DFT results

compound, symmetry, method, ΔEf [eV/atom]
Cs₂In₂Mn₂O₇, #162, PBE+U, -1.79
Hf₃FeAl₂C, #227, DFT-PBE, -0.59